First-principles data

MACE-MPA-0 (machine-learned potential) run on Cs2LiInCl6 (space group P4/mmm), +1.6% biaxial strain in the (001) plane finished: E_strain = 1.968 meV atom⁻¹, mean in-plane stress σ_∥ (positive = tensile) = 0.606 GPa
MACE-MPA-0 (machine-learned potential) run on La2ScAlO6 (space group I4/m, No. 87), +1.6% equibiaxial strain in (001) finished: E_strain = 5.533 meV atom⁻¹, mean in-plane stress σ_∥ (positive = tensile) = 4.390 GPa
DFT-PBEsol run on Ga3AlAs3Sb (space group P3m1, No. 156), -1.2% equibiaxial strain in (10-10) finished: E_strain = 2.790 meV atom⁻¹, mean in-plane stress σ_∥ (positive = tensile) = -1.540 GPa
PET-OMAD-S (machine-learned potential) run on Ag3Al5 (space group P4/mmm, No. 123), +3% equibiaxial strain in (001) finished: E_strain = 13.73 meV atom⁻¹, mean in-plane stress σ_∥ (positive = tensile) = 4.091 GPa
PET-OMat-S (machine-learned potential) run on TaCrMo2N4 (space group P-6m2, No. 187), -2.25% axial strain along [11-20] at fixed cross-section finished: E_strain = 8.968 meV atom⁻¹, uniaxial tensile stress (negative in compression) = -13.27 GPa
Stillinger-Weber (force field) run on Cd5Zn2SSe6 (space group R3m, No. 160), +1.5% equibiaxial strain in (10-10) finished: E_strain = 3.983 meV atom⁻¹, mean in-plane stress σ_∥ (positive = tensile) = 1.637 GPa
PET-OMAD-S (machine-learned potential) run on LaAgW2O8 (space group C2/m, No. 12), -3% equibiaxial strain in (001) finished: E_strain = 6.231 meV atom⁻¹, mean in-plane stress σ_∥ (positive = tensile) = -2.241 GPa
GFN1-xTB (tight binding) run on fcc Cu, +2.4% axial strain along [111] at fixed cross-section finished: E_strain = 2.027 meV atom⁻¹, uniaxial tensile stress (negative in compression) = 2.039 GPa
PET-MAD-S 1.6 (machine-learned potential) run on YSc2In2N5 (space group R3m, No. 160), +2% equibiaxial strain in (0001) finished: E_strain = 12.32 meV atom⁻¹, mean in-plane stress σ_∥ (positive = tensile) = 7.690 GPa
PBE+D3(BJ) run on Ca6SnGeO2 (space group P4/mmm, No. 123), +1.2% equibiaxial strain in (001) finished: E_strain = 2.518 meV atom⁻¹, mean in-plane stress σ_∥ (positive = tensile) = 1.606 GPa
DFT-r2SCAN run on BaZnOS (space group Cmcm), -2% uniaxial strain along [100] finished: E_strain = 2.630 meV atom⁻¹, uniaxial tensile stress (negative in compression) = -2.165 GPa
Tersoff (force field) run on SiGe (space group P-6m2, No. 187), (0001) biaxial strain, ε_∥ = +1.6%, ε_⊥ = 0 finished: E_strain = 7.166 meV atom⁻¹, mean in-plane stress σ_∥ (positive = tensile) = 3.257 GPa